Calculated properties

compound & symmetry & case & functional & remark & result \\
\hline
MoPt$_2$Se$_5$Te & Cm & under uniaxial strain of +1.5% in the [010] direction & r2SCAN+rVV10 & - & computed direct gap E$_g$,dir 0.151 eV \\
ordered Hf$_{0.2}$Zr$_{0.6}$Ti$_{0.2}$O$_2$ & R3m & - & DFT-PBEsol & - & harmonic mean of the directional hole effective masses 0.853 m_e \\
ZnTiO$_3$ & I4/mcm & - & DFT-r2SCAN & - & mean atomic volume 10.4 Å3/atom \\
CoRu5Sn6 & C2/m & +2.4% biaxial strain in the (001) plane & DFT-HSE06 & doubtful & mean atomic volume 19.8 Å3/atom \\
C$_{10}$H$_8$BrN$_3$O$_2$ & P2$_1$/m & - & rVV10 & - & E$_{form}$ -0.10 eV per atom \\
Ru$_2$Ni$_3$ & Immm & - & PBEsol+DMFT & - & maximum dynamically screened moment of a d shell in the paramagnetic state 0.211 μ_B; max. d-shell μ$_{inst}$ 1.576 μ_B; mass enhancement m*/m 1.442 \\
HfRhCoGa & F$\bar{4}$3m & - & DFT-PBEsol & - & DOS near E$_F$ (about ±0.2 eV) 0.511 states/eV per atom; mean Fermi speed 3.614 10⁵ m/s; spin polarization near the Fermi level 29.51 %; largest local spin magnetic moment μ$_{spin}$ 0.716 μ_B \\
ordered In$_{0.375}$Ga$_{0.5}$Al$_{0.125}$Sb & Pm & - & DFT-HSE06 & - & computed energy gap 0.18 eV \\
HfRuI$_6$ & P$\bar{3}$1m & - & TASK & doubtful & electron band mass 1.23 m_e \\
Mg$_2$SnCdSe$_4$ & C2/m & - & B3LYP & - & computed energy gap 1.20 eV \\
NiSeO$_3$ & Pnma & - & DFT-HSE06 & not the ground state & mean atomic volume 11.0 Å3/atom \\
TiVB$_6$ & Cm & - & MACE-MPA-0 (machine-learned potential) & - & lowest q = 0 optical phonon frequency ν$_{opt}$ (minus sign if imaginary) 263.2 cm⁻¹ \\
Ti$_7$Mo$_6$ & R$\bar{3}$m & - & SevenNet-l3i5 (machine-learned potential) & - & C$_{44}$ 20.17 GPa; ν$_{VRH}$ 0.420; longitudinal sound velocity v$_l$ (polycrystalline) 5.505 km/s; transverse acoustic velocity v$_T$ in polycrystalline form 2.047 km/s; Debye temperature from elastic constants 269.1 K \\
Hf3SnO2 & C2/m & - & SevenNet-0 (machine-learned potential) & - & E$_{form}$ -1.63 eV per atom \\
VCoNiSi$_3$ & R3m & under uniaxial strain of +1.5% in the [1$\bar{1}$00] direction & DFT-r2SCAN & - & cell length c 18.82 Å; crystallographic density D$_x$ 5.361 g cm⁻³; ⟨d$_{NN}$⟩ 2.319 Å; distance from silicon to the closest atom in its first coordination shell 2.314 Å; maximum first-shell Si–neighbour separation r$_{max}$ 2.695 Å; average Poisson strain -0.365 % \\
SbN2F5 & Immm & - & evGW@r2SCAN & - & computed energy gap 10.81 eV \\
ordered In$_{0.6}$Al$_{0.4}$N & R$\bar{3}$m & - & DFT-r2SCAN & - & lattice constant a 3.121 Å; cell length c 38.73 Å; crystallographic density D$_x$ 7.146 g cm⁻³; ⟨d$_{NN}$⟩ 2.179 Å \\
Co$_7$Sn & Fm$\bar{3}$m & - & DFT-PBEsol & - & computed energy gap 0.00 eV \\
HfTaSe4 & P-3m1 & - & optB88-vdW & - & DOS near E$_F$ (about ±0.4 eV) 0.374 states/eV per atom \\
RuPd$_4$CoSi$_3$ & Amm2 & - & DFT-r2SCAN & - & DOS near E$_F$ (about ±0.2 eV) 0.677 states/eV per atom \\
LuMoO$_4$ & C2/c & - & DFT-r2SCAN & - & lattice constant a 6.897 Å; lattice parameter b 10.86 Å; cell length c 5.034 Å; crystallographic density D$_x$ 7.862 g cm⁻³; ⟨d$_{NN}$⟩ 1.935 Å; interaxial angle β in the conventional cell 131.4 degrees \\
DyCu3B2 & P6/mmm & - & PET-OMat-S (machine-learned potential) & - & E$_{form}$ 0.03 eV per atom \\
AgFe$_2$SbTe$_4$ & I$\bar{4}$2m & - & SevenNet-l3i5 (machine-learned potential) & not the ground state; doubtful: it relaxed to a cell whose proportions differ from the given one's by over 8% & mean atomic volume 28.0 Å3/atom \\
Au7Co & Fm-3m & - & DFT-r2SCAN & not the ground state; doubtful & Voigt–Reuss–Hill shear modulus 29.40 GPa; Hill-averaged Young's modulus 82.89 GPa; ν$_{VRH}$ 0.410; longitudinal sound velocity v$_l$ (polycrystalline) 3.312 km/s; transverse acoustic velocity v$_T$ in polycrystalline form 1.295 km/s; Debye temperature from elastic constants 169.9 K \\